Calculated properties

perovskite (SrTiO<sub>3</sub>)_4 containing 1 Sr-site La and 1 Ti-site Al, lowest arrangement found, (001) film clamped to the lattice of SrVO3, space group P2, pseudocubic axes a ≤ b by PBEsol on r2SCAN+rVV10 geometries (remark: this method missed its lab check; for one orientation of the dopants) -> optical permittivity along a 5.67, optical permittivity along b 5.80, optical permittivity along c 5.69
amorphous InGaZnO4 (cooled at 3 K/ps), 12 O atoms (those within 4 Å of the defect) at an O vacancy (charge +2; the missing O was bonded to 1 Ga and 2 Zn; nearest metals Ga at 2.0 Å, Zn at 2.1 Å, Zn at 2.7 Å, Ga at 3.1 Å and Ga at 3.1 Å) by r2SCAN (remark: not checked against measurements; a learned potential made the glass; the structure isn't a minimum in HSE06; includes a lasting rearrangement of the glass; without the cell's charged background, about 0.2 eV higher per unit of positive charge) -> mean initial-state O 1s binding-energy shift (relative to the same atoms without the defect) -0.21 eV
polar orthorhombic (Pca21) Hf0.5Zr0.5O2 with Si on 6.25% of the cation sites and uncompensated vacancies on 3.12% of the O sites, stress-free, one quasi-random Hf15Zr15Si2O62 cell, uniform polarization reversal with the polar and spacer layers swapping roles by HSE06 on r2SCAN+rVV10 geometries (remark: the polar phase is strongly distorted) -> calculated band gap (at the transition state) 1.9 eV
gas-phase reaction HF + cyclo[OSiH2OSiH2] → HOSiH2OSiH2F, second reactant: a molecular model of a siloxane ring of two Si; surface modeled: silica by PBE0-D3(BJ)//ωB97X-D3(BJ) (remark: not checked against measurements) -> activation enthalpy at 298 K (from separated reactants, singlet path) 21.3 kJ/mol
CHNH(a) → CNH(a) + H(a) on TiN(100)-N/Ti by harmonic transition-state theory on r2SCAN+rVV10//rev-vdW-DF2 (remark: the same calculation in rev-vdW-DF2 missed its lab check on barriers) -> log10 of the forward rate constant in s⁻¹ (200 °C) -0.8, log10 of the forward rate constant in s⁻¹ (300 °C) 1.5, log10 of the forward rate constant in s⁻¹ (400 °C) 3.2, log10 of the backward rate constant in s⁻¹ (300 °C, per site at unit coverages) 10.8
SiF<sub>4</sub>/r-TiO<sub>2</sub>(110) (clean), molecularly adsorbed at 0.87 per nm² by r2SCAN+rVV10 (remark: at best metastable, as a reacted form is lower in r2SCAN+rVV10) -> shortest bond from adsorbate F to surface Ti 2.44 Å, largest change in Si-F bond length on adsorption 0.019 Å
the reaction SiCl2F* → SiClF* + Cl* on Si-terminated TaSi2(10-12) by RPBE//rev-vdW-DF2 (remark: not checked against measurements) -> reaction energy (each species adsorbed separately) -0.09 eV
IrAl in Pm-3m, [001](110) slip by RPBE on r2SCAN geometries (remark: not checked against measurements; the true top may lie between two points) -> unstable stacking fault energy (also relaxed sideways) 663 mJ/m²